Task: estimate the r2SCAN+rVV10 result for orthorhombic Pb2SnO4 in Pbam.
Answer: formation energy -1.6 eV/atom

Task: estimate the r2SCANh result for monoclinic Li3B3As2O9 in P2_1/c.
Answer: formation energy -2.0 eV/atom